rMS-RPBEl run on HfZrO₄ (hafnium zirconium oxide) in Pmn2₁, no. 31 (remark: doubtful: it includes the strain energy of another functional's geometry) finished: enthalpy of mixing ΔH_mix from the Pnma end members HfO₂ and ZrO₂ = 1.272 meV per atom
optPBE-vdW run on durangite (NaAlAsO₄F), (010) slab, 8.5 Å thick layer finished: calculated lowest direct bandgap = 0.306 eV
AM05 run on Ag-Zn-Ga compound Ag₂Zn₃Ga₂ in C2/m, no. 12, (001) slab, 6.5 Å thick layer finished: vacuum work function = 4.47 eV
HSE06 run on CdHg₄S₂Se₃(100) surface in I4̄m2, no. 119, 4.3 Å thick layer finished: calculated lowest direct bandgap = 2.030 eV